## GaInZr₄ (C2/m)
HSE results
lowest ω_opt(Γ) (< 0 if imaginary): 61.01 cm^-1

## Cd₂OS (Cm)
r²SCAN0 results
calculated energy band gap: 2.08 eV

## In3Al3Sb2As4 (P3m1), -2% biaxial strain in the (11-20) plane
MACE-MPA-0 (machine-learned potential) results
elastic strain energy: 7.257 meV/atom
average in-plane stress (tensile positive): -2.067 GPa

## Cd₄HgSTe₄ (R3m), (0001)-plane biaxial strain: +1.6%, cell clamped out of plane
r²SCAN results
remark: without LO-TO splitting
highest Γ-point phonon frequency: 259 cm^-1